Calculated properties

a-SiO2 (4.1 OH/nm²), reaction O-[C4H12NSi]* + MoOCl4 → O-MoCl4(O[C4H12NSi])* at a full inhibitor layer of bis(dimethylamino)dimethylsilane (bound by SiMe2(NMe2)2 + H* → SiC4H12N* + C2H7N; 2.1 per nm²), less one molecule per cell,, slab cell with a surface area of 1.45 nm² by HSE06-D3(BJ)//r²SCAN+rVV10 (remark: not checked against measurements; its electronic state is in doubt; one patch of a glass that a learned potential made; the adsorbed precursor is ionized, so this holds only at about one per cell; the reference layer relaxed to a lower form; the slab has a lower form) -> ΔE‡ (from the adsorbed state) 2.68 eV
Si(100)-2×1:H, with a single H on every dimer atom, reaction hexyne → C6H10* (in which the surface's Si-Si bond parts; hexyne = 3-hexyne), slab cell with a surface area of 1.18 nm² by optB88-vdW//r²SCAN+rVV10 (remark: r2SCAN+rVV10 missed its lab check on barriers) -> ΔE‡ (from the adsorbed state) 1.76 eV, apparent activation energy relative to the separated reactants 1.24 eV